DFT results

- Na$_2$AgSb (sodium silver antimonide) (Cmcm, #63): HSE06 hybrid DFT calculated E$_g$ 1.1 eV
- YCr$_2$Fe$_2$ intermetallic (I4/mmm, #139): r2SCAN meta-GGA (remark: metallic, and in good metals electrons carry most of the heat) K/G 1.35, v$_l$ 4.76 km/s, S-wave velocity V$_S$ 2.90 km/s, average sound velocity 3.21 km/s, Debye temp. 378 K, glass limit of κ$_{lat}$ 0.92 W/m-K
- Ba2Ag4Ga3Ge (P-4m2): r2SCAN meta-GGA 400–700 nm absorption cross section per volume of a sphere in water in the small-particle limit 28 μm²/μm³, 700–1350 nm absorption cross section per volume of a sphere in water in the small-particle limit 4.6 μm²/μm³
- AlRhNpO$_6$ (aluminum rhodium neptunium oxide) (P4$_2$nm, #102): r2SCAN meta-GGA density-of-states mass of conduction electrons 4.1 m₀, conduction-band effective DOS at 300 K 2.1e+20 cm^-3, energy separation to the next conduction band of the same spin 0.02 eV, valence-band hole effective mass 3.6 m₀, density-of-states mass m$_d$* for holes 4.4 m₀, effective density of states in the valence band at 300 K 2.3e+20 cm^-3